Calculated properties

When the Sigma 3 (55-1)/(117)[1-10] asymmetrical tilt GB in MgO with the NaCl structure is calculated with hybrid DFT (HSE06) (remark: not checked against measurements), the separation energy is 1.79 J/m².
We ran DFT (r2SCAN) on an In atom (bonded to 6 O; 3.96 Å from the defect) at interstitial H (charge -1; as H on metal; nearest metals Zn at 1.7 Å, In at 1.9 Å, Zn at 2.5 Å, Ga at 3.0 Å and In at 3.1 Å) in amorphous phase of In-Ga-Zn-O with 3:1:1 cation stoichiometry (remark: not checked against measurements; a learned potential made the glass; usually not the lowest form at this charge; without the cell's charged background, about 0.2 eV higher per unit of positive charge; with the core hole its sign may differ) and found that its In 1s BE shift (initial state only) vs. mean In BE of the defect-free film is 0.09 eV and its initial-state In 1s core-level binding energy shift relative to the same atom in the defect-free structure is -0.03 eV.
We ran r2SCAN+rVV10 on SnEt4 adsorbed on bare Cu(111) (molecular adsorbate, areal density 0.67 nm⁻²) and found that its shortest bond from adsorbate H to surface Cu is 2.31 Å and its largest change in carbon-hydrogen bond length on adsorption is 0.010 Å.
We ran HSE06+D3(BJ)//r2SCAN+rVV10 on a single Ti adatom on Si(111), with one H on each top Si atom (including any reaction with the surface) (remark: the same calculation in r2SCAN+rVV10 missed its lab check; it reacts with the surface, and a lower structure may well be missing; the program warned about an electronic state) and found that its adatom adsorption energy vs. free atom, sign chosen so that positive means bound is 2.36 eV.
We ran B2GP-PLYP-D3(BJ)//ωB97X-D3(BJ) on the gas-phase dissociative ionization e⁻ + ScMe → Sc + CH3⁺ + 2 e⁻ (remark: not checked against measurements) and found that its 0 K thermochemical limit for the reaction is 11.96 eV.
When the reaction Al-O + H2 → Al-H + H-O of one molecule with one Al-O bond in Al2O3 (amorphous) (one typical bond, r = 1.83 Å, θ(Al–O–Al) = 98°/107° to it, nearest neighbors of attacked Al: 5 O, of leaving O: 3 Al) is calculated with r2SCAN on r2SCAN+rVV10 geometries (remark: barely checked against measurements; a learned potential made the glass; probably about 0.2 eV too low, to judge by coupled cluster on molecules; the search is unsure in glasses with a metal), the relative TS energy ΔETS (w.r.t. the gas-phase reactant and guest-free glass) is 2.71 eV.
We ran CCSD(T)//ωB97X-D3(BJ) on the gas-phase dissociation 1,3-C4H6 → CH2CHCCH2 + H (parent molecule: 1,3-butadiene) (remark: not checked against measurements) and found that its bond dissociation energy D_0 is 4.31 eV.
We ran ωB97M-V without VV10//ωB97X-D3(BJ) on gaseous Ti(MeCp)Cl3 (name: trichloro(methylcyclopentadienyl)titanium) and found that its dipole moment is 4.90 D.
We ran rev-vdW-DF2 on the reaction Al(CH3)2(Cp)* → Al(CH3)(Cp)* + CH3* on Al/Ir-terminated IrAl(110) (remark: this method puts whole depositions too far uphill) and found that its reaction energy with each species adsorbed separately is -0.27 eV.
When the aqueous cleavage of the B-N bond of B(OH)2-NHBH2 (a cluster model of boron nitride) by water (microsolvated by 3 additional waters, in pure water, associative channel) is calculated with r2SCAN-D4/SMD//B3LYP-D4 (remark: this method missed its lab check; the change with temperature is unreliable; a lower path may exist), the decadic logarithm of the Eyring–Polanyi rate per bond in s⁻¹ at 80 °C in neat water is -2.1 and the decadic logarithm of the Eyring–Polanyi rate per bond in s⁻¹ at 160 °C in neat water is -0.9.
When the reaction OH(surface) + 1/2 Cl2(g) → Cl(surface) + 1/2 O2(g) + 1/2 H2(g) on amorphous HfO2 after Cl-for-OH substitution at 3.3 nm⁻², from an initial OH coverage of 6.7 nm⁻² (A = 1.20 nm² per surface cell) is calculated with HSE06//r2SCAN+rVV10 (remark: not checked against measurements; a rebuilt layer, which a real surface needn't reach; one patch of a glass that a learned potential made), the average ΔE of reaction over the coverage range from zero to the present coverage is 1.25 eV.
We ran ωB97M-V/SMD//B3LYP-D4 on the third transition state in the aqueous cleavage of the Si-O bond of Si(OSiH3)2(OH)-OSiH3 (a cluster model of SiO2) by NH2OH (by its O) (3 further explicit waters, etchant at 1 mol/L, associative path; at this point: Si-O breaks) and found that its Wiberg bond order between the central Si and the leaving O is 0.23, its IAO partial charge of the central Si is 1.88 e and its partial charge on the leaving oxygen from intrinsic atomic orbital analysis is -0.86 e.